[MACE-MPA-0 (machine-learned potential)] CoRuTa (P63/mmc): volume = 14 Å³/atom